Q: What does NEVPT2 give for MgV$_{2}$O$_{6}$ (No. 148)?
A: The d–d excitation energy to the ³T_2(F) state of nickel(II) is 1.09 eV, the Ni²⁺ ³T_1(F) absorption band energy is 1.86 eV and the Ni²⁺ ³T_1(P) band position is 3.45 eV.